First-principles data

## Na2GeOsO6 in P1
DFT-HSE06 results
size of the largest magnetic moment inside any osmium atomic sphere: 0.85 μ_B
size of the largest magnetic moment inside any oxygen atomic sphere: 0.12 μ_B

## SrCoAs2O7 in P21/c
DFT-HSE06 results
size of the largest magnetic moment inside any cobalt atomic sphere: 2.59 μ_B

## Cs3Be2Cl8 in R-3m
DFT-HSE06 results
size of the largest magnetic moment inside any chlorine atomic sphere: 0.14 μ_B

## barium cerium niobate in I4/m
DFT-HSE06 results
size of the largest magnetic moment inside any cerium atomic sphere: 0.93 μ_B